Calculated properties

compound  symmetry  system  functional  result
copper(II) aluminate  #227  +1% uniaxial deformation along [111]  DFT-PBEsol  D(E) averaged from about 0.4 eV below to about 0.4 eV above EF 0.485 states/eV per atom; degree of spin polarisation around EF -69.23 %; maximum local spin moment 0.634 Bohr magnetons; strain-induced change in total energy 0.534 meV per atom; axial stress under uniaxial loading (tensile positive) 2.077 GPa
In5Te6  #12  -  optB88-vdW  D(E) averaged from about 0.4 eV below to about 0.4 eV above EF 0.306 states/eV per atom
Pb3Nb2TiO9  P-3m1  -  DFT-PBEsol  D(E) averaged from about 0.4 eV below to about 0.4 eV above EF 0.313 states/eV per atom; Voigt–Reuss–Hill shear modulus 56.57 GPa; Young's modulus (Voigt–Reuss–Hill average) 154.2 GPa; elastic stiffness constant C11 260.6 GPa; elastic stiffness constant C12 144.5 GPa; elastic stiffness constant C13 161.8 GPa
Sb4SeS  P-3m1  -  hybrid DFT (HSE06)  D(E) averaged from about 0.4 eV below to about 0.4 eV above EF 0.421 states/eV per atom